Computed values

* reaction Ru(Me-amd)2(CO)2* → Ru(Me-amd)(CO)2* + Me-amd* on Ru(10-15) precovered with 5.9 O per nm², 1.69 nm² cell, Me-amd: N,N'-dimethylacetamidinate: harmonic transition-state theory on r2SCAN+rVV10//rev-vdW-DF2 (remark: the same calculation in rev-vdW-DF2 missed its lab check on clean surfaces' barriers; the layer rearranges into a higher form than its reference, and a lower one may exist; the search may have missed a lower arrangement of the layer; may be too fast, as any rise to the separated fragments isn't counted) log10 k_fwd (s⁻¹) at 200 °C 12.3, log10 k_fwd (s⁻¹) at 300 °C 12.3, log10 k_fwd (s⁻¹) at 400 °C 12.4, log₁₀ of the reaction probability per gas-surface collision at 300 °C, without blocking by the layer 0.0
* CH₃O(a) → CH₃(a) + O(a) on the Ir(100) facet: harmonic transition-state theory on optB88-vdW//rev-vdW-DF2 (remark: the same calculation in rev-vdW-DF2 missed its lab check on barriers) log10 k_fwd (s⁻¹) at 200 °C -3.6, log10 k_fwd (s⁻¹) at 300 °C -0.6, log10 k_fwd (s⁻¹) at 400 °C 1.5, 300 °C reverse rate constant per site at unit coverages, log10(k/s⁻¹) -2.5
* transfer of one oxygen atom from HCHO* to the surface, leaving CH₂*, on Rh(111) initially covered with 1.9 Cp rings/nm², lateral cell area: 1.57 nm²: harmonic transition-state theory on optB88-vdW//rev-vdW-DF2 (remark: the same calculation in rev-vdW-DF2 missed its lab check on clean surfaces' barriers) log10 k_fwd (s⁻¹) at 200 °C 2.3, log10 k_fwd (s⁻¹) at 300 °C 4.2, log10 k_fwd (s⁻¹) at 400 °C 5.6, 300 °C reverse rate constant per site at unit coverages, log10(k/s⁻¹) 1.8
* reaction MoHCp2* → MoH(Cp)* + (Cp)* on Mo/Si-terminated tetragonal MoSi2(110): harmonic transition-state theory on rev-vdW-DF2 (remark: this method missed its lab check on barriers) log10 k_fwd (s⁻¹) at 200 °C 7.9, log10 k_fwd (s⁻¹) at 300 °C 8.8, log10 k_fwd (s⁻¹) at 400 °C 9.5, 300 °C reverse rate constant per site at unit coverages, log10(k/s⁻¹) 3.6
* CH₃CHCH₂* dissociation into CH₃CHCH* + H* on ScSi(010) (Sc/Si termination, c < a < b setting): harmonic transition-state theory on RPBE//rev-vdW-DF2 log10 k_fwd (s⁻¹) at 200 °C 7.1, log10 k_fwd (s⁻¹) at 300 °C 8.2, log10 k_fwd (s⁻¹) at 400 °C 9.1, 300 °C reverse rate constant per site at unit coverages, log10(k/s⁻¹) 5.2, log10 of the reactive uptake coefficient per gas-surface collision at T = 300 °C -8.7
* the reaction CH2CHCCH* → CH2CHCC* + H* on Si/Ti-terminated C54-TiSi2(131) (axes a < b < c): harmonic transition-state theory on optB88-vdW//rev-vdW-DF2 (remark: the same calculation in rev-vdW-DF2 missed its lab check on barriers) log10 k_fwd (s⁻¹) at 200 °C 2.8, log10 k_fwd (s⁻¹) at 300 °C 4.7, log10 k_fwd (s⁻¹) at 400 °C 6.0, 300 °C reverse rate constant per site at unit coverages, log10(k/s⁻¹) 6.5, log10 of the reactive uptake coefficient per gas-surface collision at T = 300 °C 0.0
* the reaction MoO2(acac)2* + H* → MoO2(acac)* + Hacac* on Mo(321) precovered with 7.8 H per nm², 1.67 nm² cell, Hacac: acetylacetone (enol), acac: acetylacetonate: harmonic transition-state theory on r2SCAN+rVV10//rev-vdW-DF2 (remark: the same calculation in rev-vdW-DF2 missed its lab check on clean surfaces' barriers; the barrier may be far too high, as the path may not begin at the reactant's lowest pose; DFT didn't follow the whole path; may be too fast, as any rise to the separated fragments isn't counted) log10 of the site-normalized forward rate constant in s⁻¹ at unit coverages, 200 °C -6.8, log10 of the site-normalized forward rate constant in s⁻¹ at unit coverages, 300 °C -3.2, log10 of the site-normalized forward rate constant in s⁻¹ at unit coverages, 400 °C -0.7
* the reaction Ni(CH2CHCH2)(Cp)* + H* → Ni(CH2CHCH2)* + CpH* on Al/Ni-terminated NiAl(110) precovered with 10.7 H per nm², 0.94 nm² cell: harmonic transition-state theory on optB88-vdW//rev-vdW-DF2 (remark: the same calculation in rev-vdW-DF2 missed its lab check on clean surfaces' barriers; the layer rearranges into a higher form than its reference, and a lower one may exist; the path may rise further; only an estimate, as no saddle converged; may be too fast, as any rise to the separated fragments isn't counted) log10 of the site-normalized forward rate constant in s⁻¹ at unit coverages, 200 °C -0.1, log10 of the site-normalized forward rate constant in s⁻¹ at unit coverages, 300 °C 2.0, log10 of the site-normalized forward rate constant in s⁻¹ at unit coverages, 400 °C 3.6
* the reaction cyclo[CHCHCHCHCHCHCHCH]* → cyclo[CCHCHCHCHCHCHCH]* + H* on Al/Cu-terminated η2-CuAl(001) (axes b < c < a): harmonic transition-state theory on r2SCAN+rVV10//rev-vdW-DF2 (remark: the same calculation in rev-vdW-DF2 missed its lab check on barriers; a much lower path may exist) log10 k_fwd (s⁻¹) at 200 °C -6.0, log10 k_fwd (s⁻¹) at 300 °C -2.6, log10 k_fwd (s⁻¹) at 400 °C -0.2, 300 °C reverse rate constant per site at unit coverages, log10(k/s⁻¹) 4.1, log10 of the reactive uptake coefficient per gas-surface collision at T = 300 °C 0.0
* Pt(111): NHNH* → 2 NH*: harmonic transition-state theory on RPBE//rev-vdW-DF2 log10 k_fwd (s⁻¹) at 200 °C -2.6, log10 k_fwd (s⁻¹) at 300 °C 0.1, log10 k_fwd (s⁻¹) at 400 °C 2.1, 300 °C reverse rate constant per site at unit coverages, log10(k/s⁻¹) -9.2, log10 of the reactive uptake coefficient per gas-surface collision at T = 300 °C -12.4
* surface step AlH₂(N(CH₃)₂)* → AlH₂* + N(CH₃)₂* on the Al/Ru-terminated RuAl(110) surface: harmonic transition-state theory on r2SCAN+rVV10//rev-vdW-DF2 (remark: the same calculation in rev-vdW-DF2 missed its lab check on barriers; the slab's lower magnetic state isn't used) log10 k_fwd (s⁻¹) at 200 °C -0.3, log10 k_fwd (s⁻¹) at 300 °C 1.7, log10 k_fwd (s⁻¹) at 400 °C 3.1, 300 °C reverse rate constant per site at unit coverages, log10(k/s⁻¹) 11.1, log10 of the reactive uptake coefficient per gas-surface collision at T = 300 °C 0.0
* the reaction HI* → H* + I* on Al-terminated θ-CuAl2(001) precovered with 6.8 I per nm², 1.46 nm² cell: harmonic transition-state theory on r2SCAN+rVV10//rev-vdW-DF2 (remark: the same calculation in rev-vdW-DF2 missed its lab check on clean surfaces' barriers; the surface itself rearranges; the barrier may be too low, as DFT didn't follow the whole path) log10 k_fwd (s⁻¹) at 200 °C 5.0, log10 k_fwd (s⁻¹) at 300 °C 6.2, log10 k_fwd (s⁻¹) at 400 °C 7.1, 300 °C reverse rate constant per site at unit coverages, log10(k/s⁻¹) 4.6, log₁₀ of the reaction probability per gas-surface collision at 300 °C, without blocking by the layer -6.0